DFT results

| Crystal | Symmetry | Theory | Remark | Highest zone-center phonon [cm⁻¹] |
|---|---|---|---|---|
| rhombohedral Al₄PtRu₂ | R3̄m | GGA-PBEsol | without LO-TO splitting | 363 |